Computed values

crystal  symmetry  system  theory  remark  specific surface energy [J/m2]
TiPt intermetallic  No. 123  (110) face, t_film = 17.7 Å  SCAN+rVV10  doubtful: it includes the strain energy of another functional's geometry  2.7
CsSnBi intermetallic  No. 186  (10-10) face, t_film = 7.9 Å  PET-OMat-S (machine-learned potential)  -  0.3
KCuS (potassium copper sulfide)  No. 62  (001) face, t_film = 9.3 Å  r²SCAN+D3(BJ)-ATM  -  0.5
Li4BaBi2 intermetallic  No. 166  (10-11) face, t_film = 12.4 Å  PBEsol  -  0.5